Simulation summary

- orthorhombic Ga₃Al₂Sb₅ (gallium aluminum antimonide) in Imm2, #44: DFT (PBEsol) formation energy per atom -0.11 eV/atom
- ReSSe in P3m1: PBE+D3(BJ) electronic density of states near the Fermi level (within about 0.4 eV) 0.720 states/eV per atom
- rhombohedral CdZnSeTe in R3m, #160: SevenNet-0 (machine-learned potential) cell volume per atom 29.7 Å³/atom
- SnO in Pmn21, +1% uniaxial strain along [001], other dimensions held: PBE+D3(BJ) strain energy -0.060 meV per atom, uniaxial stress (+ tensile, − compressive) 0.171 GPa